DFT results

compound & case & functional & remark & result \\
\hline
Si(111), with one H on each top Si atom & etch step (*Si)Ge(OH)3 + HCl(g) → *SiH + GeCl(OH)3(g) (HCl breaking the last Ge-Si back bond), 1.15 nm² cell & transition-state theory on r²SCAN+rVV10 & this method missed its lab check on barriers & log10 of the rate of crossing the barrier in s⁻¹ (from the gas at 1 Torr, per free site, 25 °C) -18.3; log10 of the rate of crossing the barrier in s⁻¹ (from the gas at 1 Torr, per free site, 250 °C) -9.8; log10 of the rate of crossing the barrier in s⁻¹ (from the gas at 1 Torr, per free site, 600 °C) -5.2; log10 of the rate constant of crossing the barrier in s⁻¹ (from the adsorbed state, 25 °C) -15.1; log10 of the rate constant of crossing the barrier in s⁻¹ (from the adsorbed state, 250 °C) -3.6; log10 of the rate constant of crossing the barrier in s⁻¹ (from the adsorbed state, 600 °C) 2.6 \\
hydroxylated α-cristobalite SiO2(101) (4.9 OH/nm², single silanols) & etch step (*O)2GeF2 + H2O(g) → (*O)GeF2(OH) + *OH (H2O breaking the Ge-O back bond; once the site has reacted with 1 HF; Ge in place of the reacting Si atom), cell area 1.63 nm² & transition-state theory on HSE06-D3(BJ)//r²SCAN+rVV10 with a CCSD(T) cluster correction & r2SCAN+rVV10 missed its lab check on barriers & log10 of the rate of crossing the barrier in s⁻¹ (from the gas at 1 Torr, per free site, 25 °C) -5.5; log10 of the rate of crossing the barrier in s⁻¹ (from the gas at 1 Torr, per free site, 250 °C) -2.7; log10 of the rate of crossing the barrier in s⁻¹ (from the gas at 1 Torr, per free site, 600 °C) -1.1; log10 of the rate constant of crossing the barrier in s⁻¹ (from the adsorbed state, 25 °C) 1.5; log10 of the rate constant of crossing the barrier in s⁻¹ (from the adsorbed state, 250 °C) 6.3 \\